Simulation summary

CrV₂O₄(O₂) (Pc) by r²SCAN+U → formation energy per atom -1.9 eV/atom
NiPd₈As (C2/m) by DFT-PBE → formation energy per atom -0.1 eV/atom
K3VO4 (P21/m) by DFT-r2SCAN → formation energy per atom -2.4 eV/atom
CsKBe₂O₃ (C2/m) by DFT-r2SCAN → formation energy per atom -2.3 eV/atom
RuReO₄ (P2/c) by DFT-PBEsol → formation energy per atom -1.3 eV/atom
Ra₂LaOsO₆ (Fm-3m) by PBE0 → formation energy per atom -2.5 eV/atom
RbLi2SbS4 (I-42m) by DFT-PBEsol → formation energy per atom -0.9 eV/atom
beta-NaFeO2-type LiGaS₂ by r²SCANh → formation energy per atom -1.2 eV/atom
CsBeAuS₂ (Fmmm) by HSEsol → formation energy per atom -1.0 eV/atom
Hg₅Sb₂Te₃ (Pmma), spin polarization neglected by DFT-r2SCAN → formation energy per atom -0.1 eV/atom
Mg2Ni6BH (P63mc) by DFT-r2SCAN → formation energy per atom -0.2 eV/atom
Ni3Al3Si4 (Im-3m) by DFT-PBE → formation energy per atom -0.4 eV/atom
dolomite-type SrSn(BO3)2 (R-3) by r²SCAN+U → formation energy per atom -2.7 eV/atom
double perovskite La₂MnCrO₆ by DFT-r2SCAN → formation energy per atom -3.1 eV/atom
Rb₂InGaH₄ (C2/m) by DFT-r2SCAN → formation energy per atom -0.3 eV/atom
PtTa₂S₆ (C2/m) by rev-vdW-DF2 → formation energy per atom -0.9 eV/atom